* amorphous InGaO_x (In/Ga = 2/1), O atom (bonded to 3 In; 2.95 Å from the defect) at an O vacancy holding one H (charge +1; as H on metal; the missing O was bonded to 2 In and 1 Ga; nearest metals Ga at 1.9 Å, In at 2.1 Å, In at 2.7 Å, In at 3.3 Å and In at 3.5 Å): HSE06 on r2SCAN geometries (remark: such values missed their lab check; a learned potential made the glass) NQCC C_Q for ¹⁷O 6.06 MHz
* amorphous InGaO_x (In/Ga = 1/2), O atom (bonded to 3 In and 1 Ga; 2.70 Å from the defect) at an O vacancy holding one H (charge -1; as H on metal; the missing O was bonded to 3 In and 1 Ga; nearest metals Ga at 1.8 Å, In at 2.2 Å, In at 2.4 Å, In at 2.7 Å and Ga at 2.8 Å): LAK on r2SCAN geometries (remark: such values missed their lab check; a learned potential made the glass; metals trap two of the electrons, and in HSE06 such forms are almost never as stable as charge +1; includes a lasting rearrangement of the glass; the sign means little, as η is near 1) NQCC C_Q for ¹⁷O 1.63 MHz
* amorphous phase of In-Ga-Zn-O with 3:2:1 cation stoichiometry, O atom (bonded to 3 In and 1 Zn at 2.09 to 2.39 Å), undefected host, quenched structure no. 6: r²SCAN (remark: such values missed their lab check; a learned potential made the glass; the sign means little, as η is near 1) NQCC C_Q for ¹⁷O -2.53 MHz, electric-field-gradient (EFG) asymmetry η 0.96
* amorphous In-Ga-Zn oxide (In:Ga:Zn = 2:1:3), O atom (bonded to 2 In, 1 Ga and 2 Zn at 1.97 to 2.58 Å), defect-free, quenched sample 6: HSE06 on r2SCAN geometries (remark: such values missed their lab check; a learned potential made the glass) NQCC C_Q for ¹⁷O 1.80 MHz
* amorphous In-Ga-Zn oxide (In:Ga:Zn = 3:1:1), O atom (bonded to 4 In; 3.22 Å from the defect) at an O vacancy holding two H (charge +2; as one H on metal and a hydroxyl; the missing O was bonded to 1 In and 2 Ga; nearest metals Ga at 1.9 Å, Ga at 2.2 Å, In at 2.8 Å, In at 3.4 Å and In at 3.5 Å): LAK on r2SCAN geometries (remark: such values missed their lab check; a learned potential made the glass) NQCC C_Q for ¹⁷O 1.65 MHz
* amorphous InGaO_x (In/Ga = 1/1), O atom (bonded to 2 In and 1 Ga; 3.25 Å from the defect) at interstitial H (charge +1; as a hydroxyl; nearest metals Ga at 2.5 Å, In at 2.6 Å, In at 2.9 Å, Ga at 3.1 Å and Ga at 3.2 Å): HSE06 on r2SCAN geometries (remark: such values missed their lab check; a learned potential made the glass) NQCC C_Q for ¹⁷O 3.26 MHz
* amorphous phase of In-Ga-Zn-O with 2:1:2 cation stoichiometry, O atom (bonded to 3 In and 1 Zn; to 2 In and 1 Zn without the defect; 3.62 Å from the defect) at interstitial H (charge -1; as a hydroxyl; nearest metals In at 2.6 Å, In at 2.7 Å, Ga at 2.7 Å, In at 2.8 Å and In at 3.0 Å): LAK on r2SCAN geometries (remark: such values missed their lab check; a learned potential made the glass; it may ionize in a larger cell; metals trap two of the electrons, and in HSE06 such forms are almost never as stable as charge +1; includes a lasting rearrangement of the glass) NQCC C_Q for ¹⁷O -2.47 MHz
* amorphous Ga-Zn oxide (Ga:Zn = 5:1), O atom (bonded to 3 Ga and 1 Zn; to 3 Ga without the defect; 3.33 Å from the defect) at an O vacancy (charge 0; the missing O was bonded to 3 Ga; nearest metals Ga at 1.2 Å, Ga at 1.7 Å, Ga at 2.6 Å, Ga at 3.1 Å and Ga at 3.1 Å): r²SCAN (remark: such values missed their lab check; a learned potential made the glass; includes a lasting rearrangement of the glass; the sign means little, as η is near 1) NQCC C_Q for ¹⁷O -3.71 MHz, electric-field-gradient (EFG) asymmetry η 0.90
* amorphous InZnO_x (In/Zn = 1/2), O atom (bonded to 1 In and 3 Zn at 1.96 to 2.17 Å), undefected host, quenched structure no. 6: HSE06 on r2SCAN geometries (remark: such values missed their lab check; a learned potential made the glass) NQCC C_Q for ¹⁷O -1.18 MHz
* amorphous InZnO_x (In/Zn = 1/3), O atom (bonded to 1 In and 3 Zn; 2.85 Å from the defect) at an O vacancy (charge +2; the missing O was bonded to 1 In and 2 Zn; nearest metals Zn at 2.2 Å, In at 2.2 Å, Zn at 2.2 Å, Zn at 2.5 Å and Zn at 2.8 Å): LAK on r2SCAN geometries (remark: such values missed their lab check; a learned potential made the glass) NQCC C_Q for ¹⁷O -1.74 MHz
* amorphous GaZnO_x (Ga/Zn = 1/1), O atom (bonded to 3 Ga; 3.35 Å from the defect) at an O vacancy holding one H (charge +1; as H on metal; the missing O was bonded to 2 Ga and 1 Zn; nearest metals Ga at 1.8 Å, Ga at 2.7 Å, Zn at 3.0 Å, Zn at 3.5 Å and Ga at 3.6 Å): r²SCAN (remark: such values missed their lab check; a learned potential made the glass) NQCC C_Q for ¹⁷O 5.82 MHz, electric-field-gradient (EFG) asymmetry η 0.24
* amorphous In-Ga-Zn oxide (In:Ga:Zn = 2:3:1), O atom (bonded to 2 In and 1 Ga; 3.40 Å from the defect) at interstitial H (charge +1; as a hydroxyl; nearest metals Ga at 2.5 Å, Zn at 2.6 Å, Zn at 2.8 Å, In at 2.9 Å and In at 2.9 Å): HSE06 on r2SCAN geometries (remark: such values missed their lab check; a learned potential made the glass) NQCC C_Q for ¹⁷O 5.88 MHz